First-principles data

r²SCAN+rVV10 gives CF2 adsorbed on hydroxylated MgO(111), with 13.1 bridging OH per nm² (coverage 1.09 per nm², intact) (remark: at best metastable, as a reacted form is lower in r2SCAN+rVV10) a deformation energy of the surface of 0.83 eV, a deformation energy of the adsorbate of 0.45 eV, an interaction energy of the deformed adsorbate and surface of -2.05 eV, a nonlocal dispersion term of the adsorption energy of -0.17 eV, a zero-point energy change on adsorption of 0.06 eV and a highest harmonic wavenumber of the adsorbate of 1033 cm-1.
r²SCAN+rVV10 gives Si₂H₆ adsorbed on fluorinated bixbyite In₂O₃(111) with 3.4 bridging F per nm² (0.56 intact molecules per nm²) (remark: at best metastable, as a reacted form is lower in r2SCAN+rVV10; a bond of the surface opens) a deformation energy of the surface of 0.62 eV, a deformation energy of the adsorbate of 0.75 eV, an interaction energy of the deformed adsorbate and surface of -2.15 eV and a nonlocal dispersion term of the adsorption energy of -0.34 eV.
r²SCAN+rVV10 predicts that Hf(NMe2)4 adsorbed on InP(100)-(2×2), ending in P dimers with one H each (0.72 intact molecules per nm²) has a deformation energy of the surface of 0.02 eV, a deformation energy of the adsorbate of 0.42 eV, an interaction energy of the deformed adsorbate and surface of -1.45 eV and a nonlocal dispersion term of the adsorption energy of -0.70 eV.
r²SCAN+rVV10 predicts that acetic acid adsorbed on bare diamond(100), with symmetric dimers (2×1) (0.99 intact molecules per nm²) (remark: a lower magnetic state wasn't used; at best metastable, as a reacted form is lower in r2SCAN+rVV10) has a deformation energy of the surface of 0.75 eV, a deformation energy of the adsorbate of 3.18 eV, an interaction energy of the deformed adsorbate and surface of -5.95 eV and a nonlocal dispersion term of the adsorption energy of -0.36 eV.
r²SCAN+rVV10 gives NH₂ precursor or reactant on an unpassivated monoclinic ZrO₂(001) surface (0.93 intact molecules per nm²) (remark: the surface is metastable, as it has a lower form) a deformation energy of the surface of 0.53 eV, a deformation energy of the adsorbate of 0.03 eV, an interaction energy of the deformed adsorbate and surface of -2.21 eV, a nonlocal dispersion term of the adsorption energy of -0.16 eV, a zero-point energy change on adsorption of 0.17 eV and a highest harmonic wavenumber of the adsorbate of 3557 cm-1.
r²SCAN+rVV10 gives COS on H-terminated Si(111), all top-layer Si dangling bonds capped by H (0.87 intact molecules per nm²) a deformation energy of the surface of 0.00 eV, a deformation energy of the adsorbate of 0.00 eV, an interaction energy of the deformed adsorbate and surface of -0.16 eV, a nonlocal dispersion term of the adsorption energy of -0.12 eV, a zero-point energy change on adsorption of 0.01 eV and a highest harmonic wavenumber of the adsorbate of 2107 cm-1.
r²SCAN+rVV10 gives dicobalt hexacarbonyl tert-butylacetylene adsorbed on bare In0.5Ga0.5As(110) (coverage 0.51 per nm², intact) (remark: the alloy is an ordered stand-in) a deformation energy of the surface of 0.01 eV, a deformation energy of the adsorbate of 0.02 eV, an interaction energy of the deformed adsorbate and surface of -0.88 eV and a nonlocal dispersion term of the adsorption energy of -0.54 eV.
r²SCAN+rVV10 predicts that pyridine adsorbed on β-Si3N4(0001) with 6.0 Si-H and 6.0 NH per nm² (0.67 intact molecules per nm²) has a deformation energy of the surface of 0.01 eV, a deformation energy of the adsorbate of 0.00 eV, an interaction energy of the deformed adsorbate and surface of -0.50 eV and a nonlocal dispersion term of the adsorption energy of -0.26 eV.
r²SCAN+rVV10 gives HNMe2 adsorbed on bare α-Al2O3(1-102) (0.82 intact molecules per nm²) a deformation energy of the surface of 0.36 eV, a deformation energy of the adsorbate of 0.05 eV, an interaction energy of the deformed adsorbate and surface of -2.43 eV and a nonlocal dispersion term of the adsorption energy of -0.31 eV.
r²SCAN+rVV10 predicts that acetylacetone (enol) adsorbed on GaAs(110), with one OH on each top Ga and one H on each top As (coverage 0.74 per nm², intact) (remark: the surface is metastable, as it has a lower form) has a deformation energy of the surface of 0.10 eV, a deformation energy of the adsorbate of 0.02 eV, an interaction energy of the deformed adsorbate and surface of -0.94 eV and a nonlocal dispersion term of the adsorption energy of -0.30 eV.
r²SCAN+rVV10 gives PH₃ on a Ge(100)-(2×1) slab whose dimers each hold one SH and one H, with all SH on the same side of the row (0.78 intact molecules per nm²) a deformation energy of the surface of 0.03 eV, a deformation energy of the adsorbate of 0.00 eV, an interaction energy of the deformed adsorbate and surface of -0.26 eV, a nonlocal dispersion term of the adsorption energy of -0.15 eV, a zero-point energy change on adsorption of 0.04 eV and a highest harmonic wavenumber of the adsorbate of 2408 cm-1.
r²SCAN+rVV10 gives Zr(NMe2)4 adsorbed on bare α-quartz SiO2(0001), closed by siloxane bridges (0.70 intact molecules per nm²) a deformation energy of the surface of 0.01 eV, a deformation energy of the adsorbate of 0.09 eV, an interaction energy of the deformed adsorbate and surface of -0.72 eV and a nonlocal dispersion term of the adsorption energy of -0.53 eV.
r²SCAN+rVV10 predicts that pyridine adsorbed on fluorinated hexagonal La2O3(0001), with 15.0 F per nm² (0.83 intact molecules per nm²) (remark: one of several forms of this termination; the surface is metastable, as it has a lower form) has a deformation energy of the surface of 0.11 eV, a deformation energy of the adsorbate of 0.02 eV, an interaction energy of the deformed adsorbate and surface of -1.18 eV and a nonlocal dispersion term of the adsorption energy of -0.23 eV.
r²SCAN+rVV10 gives SiH3(NiPr2) adsorbed on fluorinated bixbyite Y2O3(111), with 3.1 bridging F per nm² (coverage 0.52 per nm², intact) a deformation energy of the surface of 0.57 eV, a deformation energy of the adsorbate of 2.12 eV, an interaction energy of the deformed adsorbate and surface of -4.06 eV and a nonlocal dispersion term of the adsorption energy of -0.56 eV.
r²SCAN+rVV10 predicts that ZnEt2 on the adsorbate-free Ru(10-10) surface (1.09 intact molecules per nm²) (remark: at best metastable, as a reacted form is lower in r2SCAN+rVV10) has a deformation energy of the surface of 0.22 eV, a deformation energy of the adsorbate of 1.14 eV, an interaction energy of the deformed adsorbate and surface of -4.42 eV and a nonlocal dispersion term of the adsorption energy of -0.74 eV.
r²SCAN+rVV10 gives HBr adsorbed on bare monoclinic WO3(001) (coverage 0.92 per nm², intact) (remark: at best metastable, as a reacted form is lower in r2SCAN+rVV10) a deformation energy of the surface of 0.17 eV, a deformation energy of the adsorbate of 0.05 eV, an interaction energy of the deformed adsorbate and surface of -0.85 eV, a nonlocal dispersion term of the adsorption energy of -0.22 eV, a zero-point energy change on adsorption of 0.04 eV and a highest harmonic wavenumber of the adsorbate of 1837 cm-1.
r²SCAN+rVV10 gives Zr(NMe2)4 adsorbed on bare monoclinic HfO2(001) (0.95 intact molecules per nm²) (remark: partly dissociated, with a bond stretched by over 18%; the clean slab may have lower forms) a deformation energy of the surface of 1.20 eV, a deformation energy of the adsorbate of 2.90 eV, an interaction energy of the deformed adsorbate and surface of -9.21 eV and a nonlocal dispersion term of the adsorption energy of -1.12 eV.
r²SCAN+rVV10 gives SiF₄ on the fluorinated rutile SnO₂(110) surface carrying 4.7 terminal and 4.7 bridging F atoms per nm² (0.78 intact molecules per nm²) a deformation energy of the surface of 0.01 eV, a deformation energy of the adsorbate of 0.02 eV, an interaction energy of the deformed adsorbate and surface of -0.43 eV, a nonlocal dispersion term of the adsorption energy of -0.20 eV, a zero-point energy change on adsorption of 0.02 eV and a highest harmonic wavenumber of the adsorbate of 1038 cm-1.
r²SCAN+rVV10 predicts that adsorption of ZrCl₄ on fluorinated wurtzite ZnO(0001) carrying 5.6 bridging F per square nanometre (0.92 intact molecules per nm²) (remark: the slab has an unscreened polarization field; at best metastable, as a reacted form is lower in r2SCAN+rVV10; a bond of the surface opens) has a deformation energy of the surface of 2.30 eV, a deformation energy of the adsorbate of 1.42 eV, an interaction energy of the deformed adsorbate and surface of -6.69 eV, a nonlocal dispersion term of the adsorption energy of -0.44 eV, a zero-point energy change on adsorption of 0.03 eV and a highest harmonic wavenumber of the adsorbate of 397 cm-1.
r²SCAN+rVV10 gives MeOH adsorbed on GaN(0001), with three Cl for every four top Ga atoms (coverage 0.95 per nm², intact) (remark: the slab has an unscreened polarization field; at best metastable, as a reacted form is lower in r2SCAN+rVV10) a deformation energy of the surface of 1.00 eV, a deformation energy of the adsorbate of 0.12 eV, an interaction energy of the deformed adsorbate and surface of -1.76 eV, a nonlocal dispersion term of the adsorption energy of -0.24 eV, a zero-point energy change on adsorption of 0.09 eV and a highest harmonic wavenumber of the adsorbate of 3222 cm-1.
r²SCAN+rVV10 predicts that EtOH adsorbed on TiN(111), with a full layer of F in the places of the next N (1.08 intact molecules per nm²) (remark: an idealized termination) has a deformation energy of the surface of 0.02 eV, a deformation energy of the adsorbate of 0.00 eV, an interaction energy of the deformed adsorbate and surface of -0.31 eV and a nonlocal dispersion term of the adsorption energy of -0.20 eV.
r²SCAN+rVV10 predicts that O3 adsorbed on Co(0001), with a full layer of H in fcc hollows (coverage 1.19 per nm², intact) (remark: at best metastable, as a reacted form is lower in r2SCAN+rVV10) has a deformation energy of the surface of 1.20 eV, a deformation energy of the adsorbate of 0.62 eV, an interaction energy of the deformed adsorbate and surface of -3.24 eV, a nonlocal dispersion term of the adsorption energy of -0.26 eV, a zero-point energy change on adsorption of 0.02 eV and a highest harmonic wavenumber of the adsorbate of 997 cm-1.
r²SCAN+rVV10 predicts that MoO₂Cl₂ on fluorinated tetragonal (anatase) TiO₂(001) with terminal F at 4.7 nm⁻² (0.78 intact molecules per nm²) (remark: the real surface's reconstruction is left out) has a deformation energy of the surface of 1.36 eV, a deformation energy of the adsorbate of 1.57 eV, an interaction energy of the deformed adsorbate and surface of -4.38 eV, a nonlocal dispersion term of the adsorption energy of -0.48 eV, a zero-point energy change on adsorption of 0.04 eV and a highest harmonic wavenumber of the adsorbate of 1039 cm-1.
r²SCAN+rVV10 predicts that HfCp(NMe2)3 adsorbed on bare Ir(111) (coverage 0.98 per nm², intact) (remark: partly dissociated, with a bond stretched by over 18%) has a deformation energy of the surface of 0.62 eV, a deformation energy of the adsorbate of 8.31 eV and an interaction energy of the deformed adsorbate and surface of -12.17 eV.